DFT results

Task: estimate the optB88-vdW//rev-vdW-DF2 result for the reaction N2H4* → 2 NH2* on Ru(0001) precovered with 0.6 cymene per nm² (1.59 nm² cell, cymene: p-cymene) (remark: the same calculation in rev-vdW-DF2 missed its lab check on clean surfaces' barriers; any barrier to entering the layer is left out).
Answer: E_TS − E(gas-phase reactant) -1.18 eV

Q: What does DFT (r2SCAN) give for Al on Sc's site paired with one Sc vacancy in ScAl (Pm-3m) (remark: this method missed its lab check on diffusion in compounds)?
A: The migration barrier is 1.61 eV, the diffusion activation energy Q, E_f + E_m, stoichiometric composition at 300 °C is 3.24 eV and the activation energy for migration, measured from the lowest-lying metastable configuration on the path is 1.38 eV.

Task: estimate the PBEsol + Boltzmann transport with a constant relaxation time result for rock-salt TiN (Fm3̄m) (after r2SCAN structural relaxation) (remark: the same calculation in r2SCAN missed its lab check on Hall coefficients for a constant mean free path).
Answer: normal Hall coefficient at 295 K (low field, negative for n-type conduction) -0.941 ×10⁻¹⁰ m³/C

Q: What does rev-vdW-DF2 give for IrCl(CO)* → IrCl* + CO* on Ir(111) (remark: this method puts whole depositions too far uphill)?
A: The ΔE_rxn (species adsorbed separately) is -0.28 eV.

Task: estimate the r²SCAN+rVV10 result for Ce-doped polar orthorhombic Hf₀.₅Zr₀.₅O₂ (Pca2₁) with Ce on 6.25% of cation sites (biaxially strained (+1%) (111) film, single Hf₁₅Zr₁₅Ce₂O₆₄ SQS, coherent polarization reversal through the tetragonal structure).
Answer: mean anion displacement relative to the cations 0.540 angstrom and path-averaged Z* per anion -1.95 e

Q: What does LDA on r²SCAN+rVV10 geometries give for a free-standing (001) film of 6 cation layers cut from polar orthorhombic (Pca21) ZrO2 (polar axis c, with 1 × (NH2⁻ added on the positive face and H⁺ added on the negative face) per 27 Å² cell) (remark: not checked against measurements; rough, as the bare film leaves this phase)?
A: The ΔE_rxn per pair of charges added to the faces (clean-slab reference, NH₃ consumed, exothermic if negative) is -1.681 eV.

Task: estimate the r²SCAN+rVV10 result for bis(ethylcyclopentadienyl)ruthenium adsorbed on a full inhibitor layer of (dimethylamino)trimethylsilane (bound by SiMe3(NMe2) + H* → SiC3H9* + C2H7N; 2.8 per nm²) on amorphous SiO₂ with 4.1 OH/nm² (1.45 nm² periodic slab model) (remark: one patch of a glass that a learned potential made; the slab has a lower form).
Answer: shortest H–O distance between the molecule and the surface (H in the molecule, O in the surface) 2.41 angstrom, height of the precursor Ru atom above the topmost heavy atom of the undisturbed layer 1.5 angstrom and net QTAIM (Bader) charge of the adsorbed species 0.00 e

Q: What does LAK on r²SCAN geometries give for a hydroxyl's H at an O vacancy holding two H (charge +2) in amorphous In-Ga-Zn oxide (In:Ga:Zn = 1:3:6) (remark: such values missed their lab check, which had only other elements; a learned potential made the glass; some sites aren't minima in HSE06; some sites include a lasting rearrangement of the glass)?
A: The ²H quadrupole coupling e²qQ/h (C_Q), average magnitude over 4 sites is 0.250 MHz, the lower end of the range of ²H C_Q magnitudes at 4 sites is 0.222 MHz, the max abs(C_Q) for ²H over 4 sites is 0.286 MHz and the SD (1σ) of abs(C_Q) for ²H over 4 sites is 0.031 MHz.

Task: estimate the CCSD(T)//ωB97X-D3(BJ) result for the gas-phase DI channel e⁻ + ClO₃ → 2e⁻ + ClO₂⁺ + O (remark: not checked against measurements).
Answer: reaction threshold energy from thermochemistry at 0 K 11.84 eV

Q: What does HISS give for Al on Ga's site with added H near the interface of amorphous HfO2 on amorphous InGaZnO4 (6.4 Å into the amorphous InGaZnO4 from interface 1) (remark: one site in one model; not checked against measurements)?
A: The reaction energy for defect passivation using H₂ molecules as source or sink of atoms, Fermi level at the middle of the amorphous InGaZnO₄ band gap (exothermic negative) is -2.02 eV.

Task: estimate the PBEsol ΔSCF on r²SCAN geometries result for a pair made of silicon incorporated on the gallium sublattice and a gallium-site vacancy (SiGa–VGa) in Ga1 In1 O4 Zn1 (P2/m) (Ga and Zn ordered in rows, charge -2, atom: O with 1 Ga at 1.80 Å and 2 Zn at 1.89 to 2.00 Å, 2.2 Å from the defect) (remark: such values missed their lab check).
Answer: ΔE_B(O 1s) relative to the same site in the perfect lattice -1.76 eV and O 1s core-level binding energy shift relative to the average over O sites in the perfect crystal -1.49 eV

Q: What does HSE06+rVV10 on r²SCAN+rVV10 geometries give for one Ti atom adsorbed on 6% biaxially tensile-strained free-standing pristine monolayer 1H-MoS₂ (as adsorbed, periodic sheet model with 81 atoms) (remark: the spin state depends on the k-mesh)?
A: The top filled electronic level, measured from the vacuum level on the side where the atom sits is -4.92 eV and the lowest unoccupied eigenvalue aligned to the electrostatic vacuum potential on the atom's side is -4.32 eV.

Task: estimate the r²SCAN ΔSCF result for an O atom (bonded to 1 Al at 1.81 Å and 2 Ti at 1.88 to 1.97 Å; 3.0 Å from the defect's centre; 1.8 Å into the amorphous Al2O3 from the electrode's outer plane) at interstitial O (2.1 Å into the amorphous Al2O3 from the electrode's outer plane) in a stack of TiN(001)–amorphous Al₂O₃–TiN(001) junction with O added at an areal density of 5.2 nm⁻² (remark: atoms' shifts narrowly missed their lab check; one small model of the interface; the stack has a lower, rebuilt form; includes a wider rearrangement of the stack; atoms move off their sites).
Answer: ΔBE (O 1s, same atom, with defect minus without) 0.71 eV

Q: What does B2GP-PLYP-D3(BJ)//ωB97X-D3(BJ) give for the electron-induced breakup of a free Mo(CF₃)Cl₅ molecule into structurally rearranged Mo(CF₃)Cl₄⁺, a neutral chlorine atom and 2 outgoing electrons (remark: not checked against measurements)?
A: The reaction threshold energy from thermochemistry at 0 K is 10.29 eV.

Task: estimate the PBEsol + Landauer transport result for the bcc Mo(110) / 2 atomic planes of bcc Ta(110) / bcc Mo(110) junction (listed from the bottom up, strained by up to 3.1%, close-packed rows parallel) (remark: the same calculation in r2SCAN missed its lab check on sharp joins of pure metals; an idealized interface).
Answer: resistance-area product 0.714 fΩ m², mean electron reflectivity 45.6 % and Landauer conductance per unit area 0.6396 ×10¹⁵ S/m²

Task: estimate the HISS result for an O vacancy near the interface of amorphous Al2O3 on amorphous InGa3Zn2O8 (0.8 Å into the amorphous InGa3Zn2O8 from interface 2, total charge 0, reaction: the O vacancy + H2 → 2 H on its cations) (remark: one path at one site in one model; not checked against measurements).
Answer: activation energy of the reverse reaction 1.61 eV

Task: estimate the TASK result for an O vacancy near the interface of SiO2 on Si0.75Ge0.25(110) strained to Si (4.7 Å into the amorphous SiO2 from interface 2, at a site bonded to 2 Si) (remark: one site in one model; one charge is only metastable; the same calculation in HSE06 missed its lab check).
Answer: +2/+1 trap level above the Si₀.₇₅Ge₀.₂₅ valence band edge -0.01 eV, +2/0 trap level above the Si₀.₇₅Ge₀.₂₅ valence band edge -1.58 eV and +1/0 trap level above the Si₀.₇₅Ge₀.₂₅ valence band edge -3.15 eV

Task: estimate the a collision-limit estimate on r²SCAN-D4//PBE0-D3(BJ) result for the gas-phase reaction YCp2(vinyl) → YCp2 + vinyl (remark: not checked against measurements).
Answer: log10 of an upper bound on the high-pressure rate constant in s⁻¹ at 200 °C -16.7, log10 of an upper bound on the high-pressure rate constant in s⁻¹ at 300 °C -10.5 and log10 of an upper bound on the high-pressure rate constant in s⁻¹ at 400 °C -6.2

Q: What does DFT-PBEsol give for W (Im3̄m) (biaxial tension, ε_xx = ε_yy, σ_zz = 0, z ⊥ (100))?
A: The true stress averaged over the two in-plane directions at ε_biax = 9% is 33.7 GPa, the true stress averaged over the two in-plane directions at ε_biax = 9.5% is 32.5 GPa and the true stress averaged over the two in-plane directions at ε_biax = 10% is 29.2 GPa.

Q: What does scalar-relativistic CCSD(T) give for a free pair of neutral arsenic atoms (classical trajectories on the repulsive branch of the lowest potential curve found, at the stated c.m. energy) (remark: not checked against measurements)?
A: The σ_MT(E = 100 eV) is 3.91 Å² and the σ_MT(E = 300 eV) is 2.44 Å².

Q: What does RPBE on r²SCAN geometries give for an extra Y atom in amorphous Ti42C17N41 (relaxed from the largest voids, mean over sites) (remark: the same calculation in r2SCAN missed its lab check; a learned potential made the glass; other atoms move most in some hops; single hops understate the barrier to diffusion)?
A: The energy barrier of the most facile single hop is 1.65 eV and the saddle-point solution energy of the lowest-barrier hop vs. bulk Y is -0.82 eV.

Task: estimate the scalar-relativistic ωB97M-V result for the Xe–Re pair (neutral atoms, isolated) (lowest electronic state found, head-on collision, vs. center-of-mass energy) (remark: not checked against measurements).
Answer: r_min(E = 300 eV) 1.020 angstrom, r_min(E = 1000 eV) 0.760 angstrom and r_min(E = 3000 eV) 0.559 angstrom

Task: estimate the PW6B95-D3(BJ)//ωB97X-D3(BJ) result for the gas-phase abstraction TaH3Cp2 + H → TaH2Cp2 + H2 (remark: the same calculation in ωB97M-V missed its lab check on activation energies; strong spin-orbit coupling is left out).
Answer: enthalpy of activation at 298 K (doublet pathway, from separated reactants) -5.9 kJ/mol

Task: estimate the B3LYP-D4/C-PCM result for the second transition state in the aqueous cleavage of the Si-O bond of SiH(OH)2-OSiH3 (a cluster model of hydrogen silsesquioxane) by HF2⁻ (3 further explicit waters, etchant at 1 mol/L, associative path; at this point: Si-O breaks and H transfer).
Answer: internuclear distance of the scissile Si–O bond to the leaving group 1.961 angstrom and modulus of the imaginary frequency ω_i 129 cm⁻¹